DFT results

formula & theory & density of states within about 0.2 eV of the Fermi level [states/eV per atom] & mean Fermi velocity [10⁵ m/s] & Drude plasma energy (mean over directions) [eV] & Drude plasma energy (in the basal plane) [eV] & Drude plasma energy (along c) [eV] & resistivity times mean free path, ρλ (mean over directions) [10⁻¹⁶ Ω m²] \\
\hline
CuPt-type PdAg & r²SCAN & 0.441 & 6.899 & 6.431 & 6.604 & 6.070 & 9.472 \\